First-principles data

r²SCAN predicts that CsCuF6 in Pnnm has a crystallographic density Dx of 3.80 g/cm^3, an energy relative to the most stable decomposition products of 22 meV per atom and a cohesive energy Ec of 2.89 eV per atom.